Simulation summary

formula, space group, functional, result
Ta6Cu3Pd, Amm2, r2SCAN, mean bond length at the Cu site for 14-fold coordination 2.887 Å
Ru6CuRhAl16, C2/m, r2SCAN, mean bond length at the Cu site for 14-fold coordination 2.789 Å; mean bond length at the Rh site for 14-fold coordination 2.798 Å